Simulation summary

With DFT (PBEsol), we obtain for V2Se3 (No. 167) an electronic density of states near the Fermi level (within about 0.2 eV) of 0.778 states/eV per atom.